Computed values

Crystal & Symmetry & Case & Theory & Surface energy [J m⁻²] \\
\hline
SrPdGa3 & Cmcm & (110) surface, ending in Pd over Sr & r²SCAN & 0.96 \\
calcium selenate (CaSeO4) & Cmce & (110) slab, top layer O, then O and CaSe & r²SCAN & 0.49 \\